compound & space group & method & result \\
\hline
Heusler ScPd$_{2}$Al & Fm$\bar{3}$m & DFT-r2SCAN & position of the strongest Raman peak 101 cm^-1 \\
AlSiP & P3m1 & DFT-r2SCAN & position of the strongest Raman peak 499 cm^-1; percentage contribution of the strongest mode to the total integrated Raman intensity 35; Raman scattering efficiency of the most intense mode 580 ×10⁻⁹ per cm per sr; Raman efficiency (total) 1600 ×10⁻⁹ per cm per sr; average electronic contribution to the dielectric constant 8.94 \\